When the (100) orthorhombic IrBiS surface (space group Pca2₁) (12.3 Å thick) is calculated with hybrid DFT (HSE06), the calculated band gap is 0.58 eV.

When a hafnium substitutional on gallium (Hf_{Ga}) in chalcopyrite CuGaTe₂ (1 of 8 replaced) is calculated with DFT (r2SCAN), the cell length a is 6.047 angstrom, the lattice constant c is 12.14 angstrom, the average distance from the dopant site to its 4 nearest neighbors is 2.755 angstrom and the per-atom volume change ΔV/V0 is 1.500 %.